First-principles data

When the band of the O-H stretch of weakly hydrogen-bonded OH bonded to Si (4 modes per cell) at the reacting site before the step O-H* + MoOCl4 → O-MoOCl3* + HCl on (101) surface of α-cristobalite SiO2 with 4.9 Q³ silanols/nm² (computational cell 1.6 nm² in area) is calculated with rev-vdW-DF2, the d_avg of the bonds involved in the stretching mode is 0.981 Å.